Computed values

crystal & symmetry & system & method & V/N [Å³/atom] \\
\hline
AgCuAl2 & P4/mmm & - & PBE & 15.3 \\
ordered Hf$_{0.25}$Zr$_{0.75}$Se$_2$ & P-4m2 & external pressure of 0.5 GPa & LDA & 22.5 \\
TiMoC$_2$ & R-3m & under uniaxial strain of +1.2% in the [0001] direction & PET-MAD-S 1.6 (machine-learned potential) & 10.2 \\
NbHfSr$_{2}$O$_{6}$ & P4/mmm & - & PBE & 13.8 \\